Computed values

pristine (0001) facet of α-phase Al$_2$O$_3$, surface Al atom (bonded to 6 O; 1.3 Å below the surface's top heavy atom; one of 7 alike)
functional: HSE06 ΔSCF on r2SCAN+rVV10 geometries
ΔBE(Al 2p3/2) vs. the substrate peak: -0.04 eV